[r2SCAN molecular dynamics] α-cristobalite SiO2(101) at a coverage of 4.9 F/nm², recoil ejection of SiF from the surface, kick 50° from the outward normal at a random open azimuth to the group SiF as a whole, which has 3 Si-O bonds to the surface and whose Si lies 1.45 Å below the highest atom, 1.63 nm² cell at 0 K, one trajectory after a recoil of 29.55 eV: kinetic energy of the SiF along the normal (at 90.76 fs) = 1.44 eV